First-principles data

[harmonic transition-state theory on r²SCAN+rVV10//rev-vdW-DF2] surface reaction CHCOH_ads → CCOH_ads + H_ads on RuAl(110), Al/Ru termination (remark: the same calculation in rev-vdW-DF2 missed its lab check on barriers; the slab's lower magnetic state isn't used): 200 °C forward rate constant, log10(k/s⁻¹) = 4.8, 300 °C forward rate constant, log10(k/s⁻¹) = 6.4, 400 °C forward rate constant, log10(k/s⁻¹) = 7.6, log10 of the reverse rate constant in s⁻¹ at 300 °C, per site at unit coverages = 6.2, log10 of the reactive sticking coefficient at 300 °C = 0.0
[harmonic transition-state theory on RPBE//rev-vdW-DF2] the reaction CH2CHCCH* → CHCHCCH* + H* on Rh(100): 200 °C forward rate constant, log10(k/s⁻¹) = 9.4, 300 °C forward rate constant, log10(k/s⁻¹) = 10.1, 400 °C forward rate constant, log10(k/s⁻¹) = 10.5, log10 of the reverse rate constant in s⁻¹ at 300 °C, per site at unit coverages = 8.8, log10 of the reactive sticking coefficient at 300 °C = 0.0
[harmonic transition-state theory on rev-vdW-DF2] surface reaction SiH2Cl_ads → SiHCl_ads + H_ads on C54-type TiSi2(131) terminated by both Si and Ti atoms (axis convention a < b < c) (remark: this method missed its lab check on barriers): 200 °C forward rate constant, log10(k/s⁻¹) = 10.2, 300 °C forward rate constant, log10(k/s⁻¹) = 10.8, 400 °C forward rate constant, log10(k/s⁻¹) = 11.2, log10 of the reverse rate constant in s⁻¹ at 300 °C, per site at unit coverages = 8.0
[harmonic transition-state theory on rev-vdW-DF2] reaction Sc(Cp)* → Sc(cyclo[CCHCHCHCH])* + H* on Al/Sc-terminated Al3Sc(111) precovered with 6.9 Sc per nm², slab area 1.16 × 10⁻¹⁴ cm² per cell (remark: this method missed its lab check on clean surfaces' barriers; the program warned about an electronic state): 200 °C forward rate constant, log10(k/s⁻¹) = 10.7, 300 °C forward rate constant, log10(k/s⁻¹) = 10.9, 400 °C forward rate constant, log10(k/s⁻¹) = 11.1, log10 of the reverse rate constant in s⁻¹ at 300 °C, per site at unit coverages = 2.6
[harmonic transition-state theory on optB88-vdW//rev-vdW-DF2] reaction Al(dmap)(CH3)2* → Al(dmap)(CH3)* + CH3* on Al-terminated θ-CuAl2(001) precovered with 3.3 dmap per nm², 1.83 nm² cell, dmap: 1-dimethylamino-2-propoxide (remark: the same calculation in rev-vdW-DF2 missed its lab check on clean surfaces' barriers; the surface itself rearranges; the layer rearranges into a higher form than its reference, and a lower one may exist): 200 °C forward rate constant, log10(k/s⁻¹) = -13.6, 300 °C forward rate constant, log10(k/s⁻¹) = -9.5, 400 °C forward rate constant, log10(k/s⁻¹) = -6.6, log10 of the reverse rate constant in s⁻¹ at 300 °C, per site at unit coverages = 1.7, base-10 logarithm of the reaction probability per incident gas molecule at 300 °C, if not blocked by the layer = -19.9
[harmonic transition-state theory on optB88-vdW//rev-vdW-DF2] reaction Ni(tmeda)Cl2* → Ni(tmeda)Cl* + Cl* on Al-terminated Ni2Al3(10-11), tmeda: tetramethylethylenediamine (remark: the same calculation in rev-vdW-DF2 missed its lab check on barriers; it probably has a faster way to split): 200 °C forward rate constant, log10(k/s⁻¹) = 12.2, 300 °C forward rate constant, log10(k/s⁻¹) = 12.3, 400 °C forward rate constant, log10(k/s⁻¹) = 12.3, log10 of the reverse rate constant in s⁻¹ at 300 °C, per site at unit coverages = 6.9, log10 of the reactive sticking coefficient at 300 °C = 0.0
[harmonic transition-state theory on r²SCAN+rVV10//rev-vdW-DF2] the reaction MoBr4* → MoBr3* + Br* on Mo(110) precovered with 10.7 CO per nm², 1.12 nm² cell (remark: the same calculation in rev-vdW-DF2 missed its lab check on clean surfaces' barriers; it may split as it lands; a ligand has nearly left the adsorbed molecule; may be too fast, as any rise to the separated fragments isn't counted): 200 °C forward rate constant, log10(k/s⁻¹) = 8.0, 300 °C forward rate constant, log10(k/s⁻¹) = 8.7, 400 °C forward rate constant, log10(k/s⁻¹) = 9.3
[harmonic transition-state theory on rev-vdW-DF2] I atom transfer from adsorbed SiI2CH3 to the Si-terminated Mo5Si3(110) surface, leaving SiICH3* (remark: this method missed its lab check on barriers): 200 °C forward rate constant, log10(k/s⁻¹) = 11.0, 300 °C forward rate constant, log10(k/s⁻¹) = 11.3, 400 °C forward rate constant, log10(k/s⁻¹) = 11.5, log10 of the reverse rate constant in s⁻¹ at 300 °C, per site at unit coverages = 1.1